Simulation summary

When hexagonal SiC (4H, P6₃mc) with 1.3×10²¹ Bi atoms/cm³ occupying 2.78% of the Si positions (periodic supercell, dopant charge state q = 0, k site next to 4 C, undoped r2SCAN cell parameters, site point group 3m, SOC not included) is calculated with TASK on r²SCAN geometries (remark: not checked against measurements; another form is close in energy, and other methods may prefer it; its carriers are neither clearly free nor bound), the mean energy of the Bi s level in the conduction band (above the valence band edge) is 2.96 eV, the bottom of the Bi s level in the conduction band (above the valence band edge) is 2.66 eV, the top of the Bi s level in the conduction band (above the valence band edge) is 3.37 eV, the filling of the Bi s level in the conduction band is 47 % and the share on Bi of the Bi s level in the conduction band is 30 %.